When a neutral Se-on-Sn antisite in 1T-SnSe2 (P-3m1) (27-atom cell, Sn-rich) is calculated with SevenNet-0+D3(BJ) (machine-learned potential), the formation enthalpy is 2.44 eV.
We ran MACE-MPA-0 (machine-learned potential) on a neutral missing Si atom (site 3 of 4) in C₂SiTi (No. 156) (relative to the pure elements, supercell of 48 atoms) and found that its formation enthalpy is 5.19 eV.
When a neutral missing Ge atom in chalcopyrite As₂GeZn (relative to the pure elements, supercell of 32 atoms) is calculated with r2SCAN+D3(BJ) (remark: doubtful: it includes the strain energy of another functional's geometry), the formation enthalpy is 3.87 eV.
When a neutral missing O atom in AuO₂Rb₃ (No. 167) (relative to the pure elements, supercell of 24 atoms) is calculated with PBEsol+D3(BJ) (remark: doubtful: it includes the strain energy of another functional's geometry), the formation enthalpy is 3.76 eV.